Calculated properties

formula	space group	system	functional	result
MgZn3Se4	P-43m	Co on Zn's site, an ordered alloy	DD-RSH-CAM	nearest-neighbour Co–Se distance, charge state 0 2.50 Å; Δr(Co) from the lattice site, q = 0 0.00 Å
tetragonal ZnMgSe2	P-4m2	point defect Co_i, an ordered alloy	DD-RSH-CAM	nearest-neighbour Co–Se distance, charge state +2 2.47 Å; nearest-neighbour Co–Se distance, charge state +1 2.41 Å